Compound & Space group & Case & Functional & Result \\
\hline
AgGaTeSe & I212121 & - & r²SCAN+rVV10 & theoretical energy gap 0.81 eV \\
CsEuSiS4 & P212121 & - & r²SCAN+rVV10 & average phonon frequency of the Cs atoms 54 cm^-1; average phonon frequency of the Eu atoms 97 cm^-1; average phonon frequency of the Si atoms 383 cm^-1; average phonon frequency of the S atoms 230 cm^-1 \\
CaMg6ZnO8 (calcium magnesium zinc oxide) & P4/mmm & - & DFT-r2SCAN & square root of the c-axis mean-square displacement (MSD) of O at 298 K 0.069 Å; root-mean-square displacement of oxygen perpendicular to the c axis at 298 K 0.071 Å \\
KBrF6 & R-3m & holes & HSE06 + SOC & (S²σ/τ)_max at room temperature 13 ×10¹⁰ W/(m K² s); (S²σ/τ)_max at T = 600 K 22 ×10¹⁰ W/(m K² s); (S²σ/τ)_max at T = 900 K 23 ×10¹⁰ W/(m K² s) \\